Computed values

With PBEsol on HSE06 geometries, we obtain for interstitial Ag (Ag(i)) in m-hafnium dioxide (charge 0, spin 1/2, about C1 symmetry, nucleus: Hf with 7 O at 2.06 to 2.27 Å and 1 Ag at 2.75 Å, 2.75 Å from the atom with the most spin) (remark: hardly checked against measurements for such a metal; this charge is never the stable one; the orbital term is left out, and may be large; the isotropic part lacks core polarization) a ¹⁷⁷Hf Fermi contact hyperfine interaction of 7.80 MHz and a ¹⁷⁷Hf anisotropic hyperfine parameter b (A∥ = a + 2b) of 4.10 MHz.